Simulation summary

Crystal	System	Theory	Remark	Harmonic vibrational wavenumber ν̃ [cm⁻¹]
α-quartz SiO2(0001) with 9.7 F per nm²	band of the Si-F stretch of F bonded to Si (the higher in wavenumber of 2 such; one mode per cell), cell area 1.4 nm²	rev-vdW-DF2	such values missed their lab check in r2SCAN+rVV10	964